First-principles data

r²SCAN+D3(BJ)-ATM predicts that a Ca substitutional on Y in thortveitite-type Y2Si2O7 (1 in every 6 substituted) has a net magnetic moment of the simulation cell (spin only) of 1 Bohr magnetons and a highest spin magnetic moment among all atomic sites of 0.248 Bohr magnetons.
r²SCAN+D3(BJ) predicts that BaMg2Ag4 (No. 139) has a DOS within ~0.4 eV of E_F of 0.357 states/eV per atom.
DFT (LDA) gives the (001) surface of PdIn (P213) (5.2 Å film) a WF of 4.5 eV.
EAM (force field) predicts that Cu2NiPd4 (No. 12) has a Hill-averaged shear modulus G_H of 41.54 GPa, a VRH-averaged elastic modulus E of 114.6 GPa, a Γ-point frequency of the computational cell's topmost phonon branch of 218.7 cm^-1, an alloy formation enthalpy from the C2/m parent compounds Cu2Pd5 and Cu2Ni5 of 19.08 meV atom⁻¹, a Poisson's ratio (Voigt–Reuss–Hill average) of 0.380 and a longitudinal wave velocity of the polycrystalline aggregate of 4.480 km s⁻¹.
HISS gives Hf2TaSe3Te3 (No. 8) a DOS within ~0.2 eV of E_F of 0.272 states/eV per atom.
DFT (r2SCAN) gives a Hg substitutional on In in InFeB2O6 (No. 148) (1 in every 7 substituted) (remark: not the ground state) a lattice parameter a of 4.747 Å, a c-axis length of 15.06 Å, an average distance from the dopant site to its 6 nearest neighbors of 2.301 Å and a ΔV_atom/V_atom of 0.703 %.
HSE12s gives Ba2Sr2HfSnS8 (Pm) (remark: doubtful: it includes the strain energy of another functional's geometry) an alloy formation enthalpy from the P21/m parent compounds BaSrSnS4 and BaSrHfS4 of 0.319 meV atom⁻¹.
DFT (r2SCAN) gives ZrTi2GeO8 (No. 35) a lattice parameter a of 6.487 Å, a b of 6.575 Å and a c-axis length of 6.045 Å.
DFT (PBEsol) predicts that LaCoBC (No. 9) has an alloy formation enthalpy from the Cc parent compounds LaCoC2 and LaCoB2 of -14.13 meV atom⁻¹.
MACE-MPA-0 (machine-learned potential) gives Ta2MnFe7Cd2 (No. 6) an isotropic aggregate V_S of 2.700 km s⁻¹ and a θ_D from elastic constants of 376.6 K.
DFT (r2SCAN) gives a Ru substitutional on Rh in Sr2Rh2Ga3 (No. 12) (1 in every 8 substituted) an average distance from the dopant site to its 5 nearest neighbors of 2.549 Å and a ΔV_atom/V_atom of 0.116 %.
PET-OMat-S (machine-learned potential) gives the neutral Ga vacancy (site 4 of 6) in Ga6Al2N7P (No. 156) (48-atom host supercell, chemical potentials taken from the elemental phases) a formation energy E_f of 4.7 eV.
SevenNet-0 (machine-learned potential) predicts that a Sn substitutional on Al in InGa2AlP4 (No. 82) (1 in every 5 substituted) has an energy of substitution of 1.2 eV.
DFT (LDA) gives the (010) surface of Ca2Ir2InSn3 (Cm) (10.8 Å film) a WF of 3.9 eV.
r²SCAN+SOC gives an In substitutional on Ge in BaNi3Ge2 (No. 194) (1 in every 12 substituted) a DOS within ~0.4 eV of E_F of 0.617 states/eV per atom.
DFT (PBEsol) predicts that the (110) surface of Ba2YMoO6 (Fm-3m) (11.8 Å film) has a specific surface energy of 1.3 J/m².